First-principles data

formula & space group & case & functional & remark & site energy (1.6 Å from the fault's middle towards the cation face, beside 3 Ga and 3 As) [eV] \\
\hline
gallium(III) arsenide (GaAs) & F-43m & sodium interstitial at an intrinsic-type stacking fault with (111) fault plane, +1 charge state, referenced to its preferred bulk site on the energetically favored side of the polar fault & PBEsol on rescaled r2SCAN geometries (VASP) & not checked against measurements; uncertain by about 0.005 eV from the potential step across the fault & -0.427 \\